We ran r²SCAN+rVV10 on KYCdBr6 (#163) and found that its K 3p orbital occupancy per atom is 6.0, its occupied K 3p band centre relative to the VBM is -11.59 eV, its Y 4d orbital occupancy per atom is 1.6, its Cd 4d orbital occupancy per atom is 10, its occupied Cd 4d band centre relative to the VBM is -6.77 eV and its Br 4p orbital occupancy per atom is 5.5.
When Rb3BeCl5 (#140) is calculated with r²SCAN+rVV10, the Rb 4p orbital occupancy per atom is 6.0, the occupied Rb 4p band centre relative to the VBM is -8.57 eV, the Cl 3p orbital occupancy per atom is 5.6 and the occupied Cl 3p band centre relative to the VBM is -1.25 eV.
When Sr2MnSn2O8 (#12) is calculated with r²SCAN+U, the Mn 3d orbital occupancy per atom is 4.7, the occupied Mn 3d band centre relative to the VBM is -3.41 eV, the Sn 5s orbital occupancy per atom is 0.7, the occupied Sn 5s band centre relative to the VBM is -5.84 eV, the Sn 5p orbital occupancy per atom is 0.9 and the occupied Sn 5p band centre relative to the VBM is -3.31 eV.
We ran DFT (r2SCAN) on LaCu2GeN (#63) and found that its La 5d orbital occupancy per atom is 1.8, its mean energy of the filled lanthanum 5d states measured from the Fermi level is -2.75 eV, its La 4f orbital occupancy per atom is 0.2, its mean energy of the filled lanthanum 4f states measured from the Fermi level is -1.71 eV, its Cu 3d orbital occupancy per atom is 9.6 and its mean energy of the filled copper 3d states measured from the Fermi level is -3.35 eV.
When Ba4Ag2O (#11) is calculated with DFT (r2SCAN), the Ba 5p orbital occupancy per atom is 5.9, the mean energy of the filled barium 5p states measured from the Fermi level is -14.36 eV, the Ag 4d orbital occupancy per atom is 9.9, the mean energy of the filled silver 4d states measured from the Fermi level is -4.89 eV, the O 2p orbital occupancy per atom is 5.3 and the mean energy of the filled oxygen 2p states measured from the Fermi level is -3.96 eV.
When Cs3K2NpF9 (#164) is calculated with r²SCAN+U, the Cs 5p orbital occupancy per atom is 5.9, the occupied Cs 5p band centre relative to the VBM is -6.49 eV, the K 3p orbital occupancy per atom is 6.0, the occupied K 3p band centre relative to the VBM is -10.61 eV, the Np 6d orbital occupancy per atom is 1.2 and the occupied Np 6d band centre relative to the VBM is -4.32 eV.
We ran DFT (r2SCAN) on Mg3GaSn2 (#15) and found that its Sn 5p orbital occupancy per atom is 3.3 and its mean energy of the filled tin 5p states measured from the Fermi level is -2.97 eV.
We ran r²SCAN+rVV10 on Rb6Sn5I6F10 (#12) and found that its Rb 4p orbital occupancy per atom is 6.0, its occupied Rb 4p band centre relative to the VBM is -10.26 eV, its Sn 5s orbital occupancy per atom is 1.7, its occupied Sn 5s band centre relative to the VBM is -4.66 eV, its Sn 5p orbital occupancy per atom is 1.1 and its occupied Sn 5p band centre relative to the VBM is -3.56 eV.
When Al2O3 (#11) is calculated with DFT (r2SCAN), the Al 3p orbital occupancy per atom is 0.7, the occupied Al 3p band centre relative to the VBM is -4.19 eV, the O 2p orbital occupancy per atom is 5.2 and the occupied O 2p band centre relative to the VBM is -3.16 eV.
When MgFeP (Pnma) is calculated with DFT (r2SCAN), the Fe 3d orbital occupancy per atom is 6.9, the mean energy of the filled iron 3d states measured from the Fermi level is -2.80 eV, the P 3p orbital occupancy per atom is 4.5 and the mean energy of the filled phosphorus 3p states measured from the Fermi level is -4.46 eV.
When Ca2CuZn4Ga3 (#115) is calculated with DFT (r2SCAN), the Ga 4p orbital occupancy per atom is 3.4 and the mean energy of the filled gallium 4p states measured from the Fermi level is -2.48 eV.
When SrCa5Ag6 (#10) is calculated with DFT (r2SCAN), the Ag 4d orbital occupancy per atom is 9.9 and the mean energy of the filled silver 4d states measured from the Fermi level is -5.03 eV.